First-principles data

| Formula | Space group | Theory | Result |
|---|---|---|---|
| tetragonal intermetallic ZnIn$_4$ | I4/mmm | r2SCAN | volume 23.9 Å³ per atom |
| KBaMnCl5 | C2/c | r²SCAN+U+rVV10 | hole mass (at 4° from the normal to the bc plane) 3.6 m_e; hole mass (along b) 12 m_e; hole mass (at 4° from c) 12 m_e |